an N dangling bond (backed by two Si and one Ga) with O in place of the N near the interface of Si3N4 on the polar faces of GaN, 1.4 Å into the amorphous Si3N4 from interface 1, the Ga face, (0001), of GaN against Si3N4; HSE06 (remark: one site in one model; the defect moves or rebonds away from this site; not checked against measurements); passivation reaction energy (negative if exothermic) exchanging atoms with O2 molecules and N2 molecules at a Fermi level at mid-gap of GaN -3.19 eV